First-principles data

1. AlPd₂ in #62, Ga-for-Pd substitution (site 2 of 2), 1/16 substitution: r2SCAN lattice constant a 5.470 Å, unit-cell parameter b 4.019 Å, c-axis lattice parameter 7.870 Å, mean dopant–neighbour distance over the 13 closest atoms 2.791 Å, relative change in volume per atom 0.567 %
2. LaScO3 in P-6m2: HSE06 lattice constant a 5.961 Å, c-axis lattice parameter 3.003 Å, density 4.166 g/cm3, mean NN distance 2.217 Å, minimum distance between any two atoms 2.170 Å [lab value: LaScO3 (perovskite, Pnma): density 5.786 g/cm³ (from unit-cell volume)]
3. AgBa₃Sb₂O₉ in #164: r2SCAN lattice constant a 5.859 Å, c-axis lattice parameter 7.269 Å
4. Rb2PdN2O4Cl2 in Cmce, S substituting for O, 1 in 16: HSE06 lattice constant a 15.19 Å, unit-cell parameter b 8.110 Å, c-axis lattice parameter 8.069 Å, mean distance between the dopant and the closest atom 1.648 Å, relative change in volume per atom 3.280 %
5. BaNi4O8 in R-3m: PBEsol lattice constant a 5.659 Å, c-axis lattice parameter 18.55 Å
6. CoCdOS in #129: PBEsol lattice constant a 3.728 Å, c-axis lattice parameter 8.380 Å, density 6.257 g/cm3, mean NN distance 2.183 Å, minimum distance between any two atoms 1.915 Å
7. Y5Se5S2 in C2/m, P substituting for S, 1 in 6: r2SCAN lattice constant a 13.22 Å, unit-cell parameter b 3.962 Å, c-axis lattice parameter 11.96 Å, mean dopant–neighbour distance over the 4 closest atoms 2.695 Å, relative change in volume per atom 0.532 %
8. zirconium(IV) nitride in #166, P-for-N substitution (3-fold site), 1/28 substitution: r2SCAN lattice constant a 3.459 Å, c-axis lattice parameter 25.61 Å, mean dopant–neighbour distance over the 3 closest atoms 2.574 Å, relative change in volume per atom 2.562 %
9. PtCr₂WN in #123: PBEsol lattice constant a 3.856 Å, c-axis lattice parameter 4.005 Å
10. VSe in P63/mmc: r2SCAN (remark: not the ground state) lattice constant a 3.791 Å, c-axis lattice parameter 6.198 Å [lab value: a = 3.58, c = 5.98 Å (NiAs type)]
11. M-type lutetium tantalate in #15, Hf-for-Lu substitution, 1/4 substitution: HSE06 lattice constant a 6.867 Å, unit-cell parameter b 10.74 Å, c-axis lattice parameter 5.031 Å, mean dopant–neighbour distance over the 8 closest atoms 2.222 Å, relative change in volume per atom -1.928 %
12. CdBeGe₂As₄ in #82, Al-for-Cd substitution, 1/5 substitution: r2SCAN lattice constant a 5.653 Å, c-axis lattice parameter 11.21 Å, mean dopant–neighbour distance over the 4 closest atoms 2.469 Å, relative change in volume per atom -0.195 %
13. ordered ZrS₁.₂₅Se₀.₂₅Te₀.₅ in #6, N-for-S substitution (site 5 of 5), 1/15 substitution: r2SCAN+D3(BJ) lattice constant a 9.111 Å, unit-cell parameter b 3.716 Å, c-axis lattice parameter 9.061 Å, mean dopant–neighbour distance over the 3 closest atoms 2.064 Å, relative change in volume per atom -0.814 %
14. TaTi2Sn2Se10 in P3m1, As substituting for Se (site 9 of 10), 1 in 30: r2SCAN+D3(BJ) lattice constant a 3.645 Å, c-axis lattice parameter 30.85 Å, mean dopant–neighbour distance over the 3 closest atoms 2.660 Å, relative change in volume per atom -0.259 %
15. NaGaTe2 in C2/m: r2SCAN lattice constant a 7.107 Å, unit-cell parameter b 4.104 Å, c-axis lattice parameter 7.931 Å, density 5.234 g/cm3, mean NN distance 2.944 Å, average nearest-neighbor distance around Na (CN = 6) 3.234 Å
16. Pd5Cu5B2 in F-43m, Ga substituting for B, 1 in 4: r2SCAN lattice constant a 10.68 Å, mean dopant–neighbour distance over the 6 closest atoms 2.419 Å, relative change in volume per atom 4.529 %
17. RuTl₂Cl₂Br₄ in #12: r2SCAN lattice constant a 11.98 Å, unit-cell parameter b 7.413 Å, c-axis lattice parameter 7.554 Å, density 5.694 g/cm3, mean NN distance 2.626 Å, β (conventional cell) 128.5 degrees
18. Ru₅V₃ in #55: r2SCAN lattice constant a 5.206 Å, unit-cell parameter b 10.06 Å, c-axis lattice parameter 4.110 Å
19. SnAg₂SrS₂Se₂ in #5: HSE06 lattice constant a 10.63 Å, unit-cell parameter b 7.461 Å, c-axis lattice parameter 7.038 Å, density 5.145 g/cm3, mean NN distance 2.546 Å, average nearest-neighbor distance around Sr (CN = 8) 3.332 Å
20. Mo₄HfSc in #216, W-for-Mo substitution, 1/16 substitution: r2SCAN lattice constant a 7.559 Å, mean dopant–neighbour distance over the 6 closest atoms 2.678 Å, relative change in volume per atom 0.102 %
21. SrSi₇P₁₀ in #1, Te-for-P substitution (site 10 of 10), 5% Te substitution: r2SCAN lattice constant a 6.176 Å, unit-cell parameter b 8.194 Å, c-axis lattice parameter 8.261 Å, mean dopant–neighbour distance over the 3 closest atoms 2.600 Å, relative change in volume per atom 1.625 %
22. TaZrO₄ in #14: r2SCAN lattice constant a 5.774 Å, unit-cell parameter b 4.838 Å, c-axis lattice parameter 5.801 Å, density 7.546 g/cm3, mean NN distance 2.029 Å, β (conventional cell) 114.1 degrees
23. RbCd₄P₂Bi in #12: PBEsol lattice constant a 7.697 Å, unit-cell parameter b 4.447 Å, c-axis lattice parameter 13.04 Å, density 6.117 g/cm3, mean NN distance 2.738 Å, average nearest-neighbor distance around Rb (CN = 12) 3.640 Å
24. Zn₆Ba₅ in #187: r2SCAN lattice constant a 5.941 Å, c-axis lattice parameter 11.17 Å, density 5.247 g/cm3, mean NN distance 3.097 Å, average nearest-neighbor distance around Zn (CN = 3) 2.737 Å